Calculated properties

MeCp-precovered Rh(211) (1.7 ligands/nm²) with adsorbed CH3OH (cell cross-section 1.78 nm^2) was studied in rev-vdW-DF2 (remark: the layer has a lower arrangement that the search missed), where its net Bader charge of the adsorbate equals -0.01 e, its Δφ on adsorption equals -0.14 eV and its wavenumber of the stiffest harmonic adsorbate mode equals 3195 cm^-1.
Within rev-vdW-DF2, MoF6* on NH-precovered Mo(321), 10.8 NH nm⁻² (cell cross-section 1.11 nm^2) is found to have a net Bader charge of the adsorbate of -1.23 e, a Δφ on adsorption of 2.48 eV and a wavenumber of the stiffest harmonic adsorbate mode of 654 cm^-1.
Within rev-vdW-DF2, Ir(CH2CHCH) adsorbed on Ir(100) is found to have a net Bader charge of the adsorbate of -0.13 e, an adsorbate-induced work function change, one adsorbate per 1.19 nm² of -0.76 eV and a wavenumber of the stiffest harmonic adsorbate mode of 3077 cm^-1.
NH2* on CH3-precovered Ru(0001), 5.9 CH3 nm⁻² (cell cross-section 1.02 nm^2) was studied in rev-vdW-DF2, where its net Bader charge of the adsorbate equals -0.38 e, its Δφ on adsorption equals 0.10 eV and its wavenumber of the stiffest harmonic adsorbate mode equals 3415 cm^-1.